r²SCAN molecular dynamics gives the recoil ejection of HfCl2 from the surface of monoclinic-phase HfO2 (-111), bare prior to replacing O with 2 Cl (5.3 per square nanometre) (kick along the outward normal to the group HfCl2 as a whole with ligands that it shared with its neighbours, which has 4 Hf-O and 2 Cl-Hf bonds to the surface and whose Hf lies 5.73 Å below the highest atom, 1.31 nm² cell at 0 K) (remark: not checked against measurements) an outward translational energy of desorbed HfCl2O (estimated, 25.72 eV recoil) of 7.05 eV.